Calculated properties

formula & case & method & remark & initial-state O 1s core-level shift (CLS) from the mean O binding energy in the defect-free film [eV] & O 1s BE shift (initial state only, same atom, defective minus pristine) [eV] \\
\hline
a-In–Ga–Zn–O with cation ratio In:Ga:Zn = 1:1:4 & O atom (bonded to 1 In, 1 Ga and 2 Zn; 3.04 Å from the defect) at interstitial H (charge +1; as a hydroxyl; nearest metals Zn at 2.3 Å, Ga at 2.4 Å, Zn at 2.5 Å, Ga at 2.6 Å and Zn at 3.1 Å) & r2SCAN & not checked against measurements; a learned potential made the glass; includes a lasting rearrangement of the glass; without the cell's charged background, about 0.2 eV higher per unit of positive charge; with the core hole its sign may differ & 0.05 & 0.12 \\
a-Ga-Zn-O (cation ratio Ga:Zn = 1:5) & O atom (bonded to 4 Zn; 3.32 Å from the defect) at an O vacancy (charge +2; the missing O was bonded to 1 Ga and 3 Zn; nearest metals Zn at 1.8 Å, Zn at 2.1 Å, Zn at 2.3 Å, Ga at 2.5 Å and Zn at 3.2 Å) & r2SCAN & not checked against measurements; a learned potential made the glass; without the cell's charged background, about 0.2 eV higher per unit of positive charge; with the core hole its sign may differ & 0.79 & 0.41 \\
a-Ga-Zn-O (cation ratio Ga:Zn = 5:1) & O atom (bonded to 2 Ga and 1 Zn; 3.08 Å from the defect) at an O vacancy holding two H (charge 0; as two H on metals; the missing O was bonded to 3 Ga; nearest metals Ga at 1.7 Å, Ga at 1.9 Å, Ga at 2.1 Å, Zn at 2.9 Å and Ga at 3.0 Å) & r2SCAN & not checked against measurements; a learned potential made the glass; with the core hole its sign may differ & 0.37 & 0.02 \\
Ga2O3 in the amorphous phase & O atom (bonded to 3 Ga; 2.29 Å from the defect) at an O vacancy holding one H (charge +1; as H on metal; the missing O was bonded to 3 Ga; nearest metals Ga at 1.6 Å, Ga at 2.8 Å, Ga at 3.0 Å, Ga at 3.1 Å and Ga at 3.3 Å) & r2SCAN & not checked against measurements; a learned potential made the glass; without the cell's charged background, about 0.2 eV higher per unit of positive charge; with the core hole its sign may differ & -0.62 & -0.43 \\
a-In–Ga–Zn–O with cation ratio In:Ga:Zn = 4:1:1 & O atom (bonded to 3 In and 1 Zn; 3.10 Å from the defect) at an O vacancy (charge 0; the missing O was bonded to 4 In; nearest metals In at 1.8 Å, In at 2.1 Å, In at 2.2 Å, In at 2.8 Å and In at 3.5 Å) & r2SCAN & not checked against measurements; a learned potential made the glass; includes a lasting rearrangement of the glass; with the core hole its sign may differ & 0.16 & -0.17 \\
a-In–Ga–Zn–O with cation ratio In:Ga:Zn = 3:2:1 & O atom (bonded to 1 In, 2 Ga and 1 Zn; 2.46 Å from the defect) at an O vacancy holding one H (charge -1; as H on metal; the missing O was bonded to 2 In, 1 Ga and 1 Zn; nearest metals Zn at 1.8 Å, Ga at 2.0 Å, In at 2.2 Å, In at 2.6 Å and In at 3.3 Å) & r2SCAN & not checked against measurements; a learned potential made the glass; it may ionize in a larger cell; metals trap two of the electrons, and in HSE06 such forms are almost never as stable as charge +1; includes a lasting rearrangement of the glass; without the cell's charged background, about 0.2 eV higher per unit of positive charge; with the core hole its sign may differ & 0.33 & 0.24 \\
a-In-Ga-O (cation ratio In:Ga = 1:2) & O atom (bonded to 2 In and 1 Ga; 2.80 Å from the defect) at interstitial H (charge -1; as H on metal; nearest metals Ga at 1.5 Å, Ga at 2.8 Å, Ga at 3.0 Å, Ga at 3.3 Å and In at 3.4 Å) & r2SCAN & not checked against measurements; a learned potential made the glass; usually not the lowest form at this charge; without the cell's charged background, about 0.2 eV higher per unit of positive charge; with the core hole its sign may differ & -0.56 & -0.35 \\
a-In–Ga–Zn–O with cation ratio In:Ga:Zn = 3:1:2 & O atom (bonded to 2 In and 2 Zn; 2.80 Å from the defect) at interstitial H (charge +1; as a hydroxyl; nearest metals Zn at 2.5 Å, In at 2.5 Å, In at 2.8 Å, In at 2.9 Å and Ga at 2.9 Å) & r2SCAN & not checked against measurements; a learned potential made the glass; without the cell's charged background, about 0.2 eV higher per unit of positive charge; with the core hole its sign may differ & 0.05 & 0.10 \\
a-Ga-Zn-O (cation ratio Ga:Zn = 1:1) & O atom (bonded to 2 Ga and 1 Zn; 3.10 Å from the defect) at an O vacancy (charge 0; the missing O was bonded to 2 Ga and 1 Zn; nearest metals Ga at 1.7 Å, Zn at 1.9 Å, Ga at 2.9 Å, Ga at 3.0 Å and Ga at 3.6 Å) & r2SCAN & not checked against measurements; a learned potential made the glass; includes a lasting rearrangement of the glass; with the core hole its sign may differ & -0.29 & -0.40 \\
a-In–Ga–Zn–O with cation ratio In:Ga:Zn = 5:1:3 & O atom (bonded to 4 In; 2.56 Å from the defect) at an O vacancy holding one H (charge -1; as H on metal; the missing O was bonded to 3 In and 1 Zn; nearest metals In at 1.6 Å, In at 2.0 Å, Zn at 2.1 Å, In at 2.7 Å and In at 3.4 Å) & r2SCAN & not checked against measurements; a learned potential made the glass; it may ionize in a larger cell; metals trap two of the electrons, and in HSE06 such forms are almost never as stable as charge +1; without the cell's charged background, about 0.2 eV higher per unit of positive charge; with the core hole its sign may differ & 0.35 & -0.17 \\
amorphous In-Zn oxide (In:Zn = 5:1) & O atom (bonded to 3 In; 2.28 Å from the defect) at an O vacancy (charge +2; the missing O was bonded to 3 In; nearest metals In at 1.9 Å, In at 2.1 Å, In at 3.0 Å, In at 3.6 Å and In at 3.7 Å) & r2SCAN & not checked against measurements; a learned potential made the glass; includes a lasting rearrangement of the glass; without the cell's charged background, about 0.2 eV higher per unit of positive charge; with the core hole its sign may differ & -0.09 & 0.31 \\
a-In–Ga–Zn–O with cation ratio In:Ga:Zn = 1:4:1 & O atom (bonded to 3 Ga; 3.17 Å from the defect) at an O vacancy holding two H (charge +2; as one H on metal and a hydroxyl; the missing O was bonded to 2 Ga and 1 Zn; nearest metals Ga at 1.9 Å, Ga at 2.2 Å, Zn at 2.6 Å, Ga at 3.0 Å and Ga at 3.6 Å) & r2SCAN & not checked against measurements; a learned potential made the glass; without the cell's charged background, about 0.2 eV higher per unit of positive charge; with the core hole its sign may differ & -0.01 & 0.23 \\
a-In–Ga–Zn–O with cation ratio In:Ga:Zn = 2:1:3 & O atom (bonded to 3 In and 1 Zn; 2.68 Å from the defect) at interstitial H (charge +1; as a hydroxyl; nearest metals Ga at 2.5 Å, In at 2.5 Å, Ga at 2.8 Å, Zn at 2.9 Å and In at 2.9 Å) & r2SCAN & not checked against measurements; a learned potential made the glass; without the cell's charged background, about 0.2 eV higher per unit of positive charge; with the core hole its sign may differ & 0.42 & 0.34 \\
a-In–Ga–Zn–O with cation ratio In:Ga:Zn = 10:1:1 & O atom (bonded to 3 In and 1 Ga; 2.72 Å from the defect) at an O vacancy holding two H (charge 0; as two H on metals; the missing O was bonded to 2 Ga and 1 Zn; nearest metals Ga at 1.6 Å, Ga at 2.1 Å, Zn at 2.1 Å, Ga at 3.2 Å and In at 3.5 Å) & r2SCAN & not checked against measurements; a learned potential made the glass; includes a lasting rearrangement of the glass; with the core hole its sign may differ & 0.39 & 0.01 \\
amorphous In-Ga-Zn oxide (In:Ga:Zn = 2:3:1) & O atom (bonded to 3 In and 1 Zn; 2.43 Å from the defect) at interstitial H (charge -1; as H on metal; nearest metals Zn at 1.7 Å, Ga at 2.0 Å, In at 2.2 Å, In at 2.3 Å and Zn at 2.9 Å) & r2SCAN & not checked against measurements; a learned potential made the glass; usually not the lowest form at this charge; without the cell's charged background, about 0.2 eV higher per unit of positive charge; with the core hole its sign may differ & -0.14 & 0.15 \\
a-In-Ga-O (cation ratio In:Ga = 3:1) & O atom (bonded to 4 In; 2.90 Å from the defect) at an O vacancy holding two H (charge +2; as one H on metal and a hydroxyl; the missing O was bonded to 4 In; nearest metals In at 2.2 Å, In at 2.2 Å, In at 2.2 Å, In at 2.7 Å and In at 3.8 Å) & r2SCAN & not checked against measurements; a learned potential made the glass; without the cell's charged background, about 0.2 eV higher per unit of positive charge; with the core hole its sign may differ & 0.43 & 0.14 \\
a-In-Zn-O (cation ratio In:Zn = 1:3) & O atom (bonded to 2 In and 1 Zn; 3.25 Å from the defect) at an O vacancy holding two H (charge 0; as two H on metals; the missing O was bonded to 3 In and 1 Zn; nearest metals In at 1.7 Å, Zn at 2.3 Å, In at 2.4 Å, In at 2.7 Å and In at 3.6 Å) & r2SCAN & not checked against measurements; a learned potential made the glass; with the core hole its sign may differ & -0.33 & -0.05 \\
a-In–Ga–Zn–O with cation ratio In:Ga:Zn = 1:2:1 & O atom (bonded to 2 Ga and 2 Zn; 2.80 Å from the defect) at an O vacancy holding two H (charge 0; as two H on metals; the missing O was bonded to 2 Ga and 1 Zn; nearest metals Ga at 1.7 Å, Zn at 2.6 Å, Ga at 2.6 Å, Ga at 3.1 Å and Ga at 3.1 Å) & r2SCAN & not checked against measurements; a learned potential made the glass; includes a lasting rearrangement of the glass; with the core hole its sign may differ & -0.25 & -0.59 \\
InGaZnO4 in the amorphous phase & O atom (bonded to 2 In and 2 Zn; 3.64 Å from the defect) at an O vacancy (charge +2; the missing O was bonded to 3 In; nearest metals In at 2.1 Å, In at 2.2 Å, In at 2.4 Å, Ga at 3.2 Å and In at 3.3 Å) & r2SCAN & not checked against measurements; a learned potential made the glass; without the cell's charged background, about 0.2 eV higher per unit of positive charge; with the core hole its sign may differ & -0.01 & 0.43 \\
a-In–Ga–Zn–O with cation ratio In:Ga:Zn = 1:3:2 & O atom (bonded to 1 In, 1 Ga and 2 Zn; 2.93 Å from the defect) at interstitial H (charge -1; as a hydroxyl; nearest metals Ga at 2.4 Å, Zn at 2.4 Å, In at 2.7 Å, Ga at 3.0 Å and Ga at 3.0 Å) & r2SCAN & not checked against measurements; a learned potential made the glass; metals trap two of the electrons, and in HSE06 such forms are almost never as stable as charge +1; without the cell's charged background, about 0.2 eV higher per unit of positive charge; with the core hole its sign may differ & 0.12 & -0.08 \\
amorphous In-Ga-Zn oxide (In:Ga:Zn = 2:1:2) & O atom (bonded to 2 In and 2 Ga; 2.79 Å from the defect) at interstitial H (charge -1; as a hydroxyl; nearest metals In at 2.6 Å, In at 2.6 Å, Zn at 2.8 Å, In at 2.9 Å and Zn at 3.1 Å) & r2SCAN & not checked against measurements; a learned potential made the glass; it may ionize in a larger cell; metals trap two of the electrons, and in HSE06 such forms are almost never as stable as charge +1; without the cell's charged background, about 0.2 eV higher per unit of positive charge; with the core hole its sign may differ & -0.14 & -0.11 \\
In2O3 in the amorphous phase & O atom (neighbours In at 2.14 Å (which has 5 O), In at 2.15 Å (6 O), In at 2.21 Å (5 O), In at 2.38 Å (6 O); 2.42 Å from the defect) at an O vacancy (charge 0; the missing O was bonded to 4 In; nearest metals In at 2.0 Å, In at 2.2 Å, In at 2.5 Å, In at 2.5 Å and In at 3.4 Å) & r2SCAN & not checked against measurements; a learned potential made the glass; it may ionize in a larger cell; with the core hole its sign may differ & 0.04 & 0.54 \\
amorphous In-Zn oxide (In:Zn = 1:1) & O atom (bonded to 4 Zn; 2.88 Å from the defect) at an O vacancy holding two H (charge 0; as two H on metals; the missing O was bonded to 3 In; nearest metals In at 1.9 Å, In at 2.3 Å, In at 2.4 Å, Zn at 3.2 Å and Zn at 3.3 Å) & r2SCAN & not checked against measurements; a learned potential made the glass; includes a lasting rearrangement of the glass; with the core hole its sign may differ & 0.05 & -0.36 \\
a-Ga-Zn-O (cation ratio Ga:Zn = 2:1) & O atom (bonded to 1 Ga and 2 Zn; 3.91 Å from the defect) at interstitial H (charge -1; as a hydroxyl; nearest metals Ga at 2.5 Å, Zn at 2.5 Å, Zn at 2.5 Å, Zn at 2.6 Å and Ga at 2.7 Å) & r2SCAN & not checked against measurements; a learned potential made the glass; metals trap two of the electrons; includes a lasting rearrangement of the glass; without the cell's charged background, about 0.2 eV higher per unit of positive charge; with the core hole its sign may differ & -0.42 & -0.02 \\